[r2SCAN+D3(BJ)-ATM+SOC] monoclinic ScCu5Ga6Si (space group Cm), closely spaced impurity pair (remark: doubtful: it includes the strain energy of another functional's geometry): E_int of the pair (< 0 for attraction) = 0.073 eV
[DFT-HSE06] triclinic Ti6RuSi11 (space group P1), closely spaced impurity pair (remark: doubtful: it includes the strain energy of another functional's geometry): E_int of the pair (< 0 for attraction) = -0.337 eV
[optPBE-vdW] La6Cu3Zn10In2Ga9 (space group P1), middle pair (remark: doubtful: it includes the strain energy of another functional's geometry): E_int of the pair (< 0 for attraction) = 0.144 eV
[DFT-r2SCAN] Hf2Nb16C15 (space group P1), far pair (remark: doubtful: the reference from which the result counts may be unsound): E_int of the pair (< 0 for attraction) = 0.133 eV
[DFT-r2SCAN] triclinic Mg19Sn2In3 (space group P1), distant dopant pair (remark: doubtful): E_int of the pair (< 0 for attraction) = -0.105 eV
[OFR2] InSn5O3F3Br3 (space group P1), far pair (remark: doubtful: it includes the strain energy of another functional's geometry): E_int of the pair (< 0 for attraction) = -0.494 eV
[DFT-r2SCAN] orthorhombic Y4IrSi7 (space group Cmcm), distant dopant pair (remark: doubtful: the cell, or its vacuum, may be too small for this result): E_int of the pair (< 0 for attraction) = 0.805 eV
[HSEsol] monoclinic Ir13AuRh2 (space group C2), distant dopant pair (remark: doubtful: it includes the strain energy of another functional's geometry): E_int of the pair (< 0 for attraction) = 0.122 eV
[MACE-MPA-0 (machine-learned potential)] orthorhombic Mn3Ir2Pt10Ga (space group Pmm2), closely spaced impurity pair: E_int of the pair (< 0 for attraction) = -0.080 eV
[DFT-PBEsol] triclinic Ba4BO7 (space group P1), distant dopant pair (remark: doubtful: the cell, or its vacuum, may be too small for this result): E_int of the pair (< 0 for attraction) = -0.629 eV
[MACE-MPA-0 (machine-learned potential)] AlPt13Pd2 (space group Amm2), close pair: E_int of the pair (< 0 for attraction) = 0.156 eV
[DFT-r2SCAN] orthorhombic Nb24Te7Br (space group Pmmm), middle dopant–dopant configuration (remark: doubtful): E_int of the pair (< 0 for attraction) = 0.005 eV